[r²SCAN] V2Nb4Si5 (101) (space group Ibam, orthorhombic): work function = 4.1 eV
[r²SCAN] tetragonal pentamolybdenum trisilicide (210) (space group I4/mcm, tetragonal): work function = 4.5 eV
[r²SCAN] YHf3N4 (space group R-3m), (01-15) surface: work function = 2.4 eV
[r2SCAN+rVV10] In3Te4 (0001) (space group R-3m, rhombohedral): work function = 5.1 eV
[r²SCAN] Zn5V4 (100) (space group I4/mmm, tetragonal): work function = 3.6 eV
[r²SCAN] InRuSc2 (100) (space group Fm-3m, cubic): work function = 3.6 eV
[r²SCAN] La2Zn3Al6 (space group P-62m), (10-11) surface: work function = 3.5 eV
[r²SCAN] Sc4MgIn3 (space group Pmma), (221) surface: work function = 3.9 eV
[r²SCAN] PdMg6 (130) (space group Cmcm, orthorhombic): work function = 3.8 eV
[r2SCAN+rVV10] Bi2In5Te (114) (space group I4/mcm, tetragonal): work function = 4.3 eV
[r²SCAN] Ti2Mn4Al3 (space group P-3m1), (11-20) surface: work function = 4.2 eV
[r²SCAN] Mn4Fe2Ga3 (space group P-3m1), (01-13) surface: work function = 4.5 eV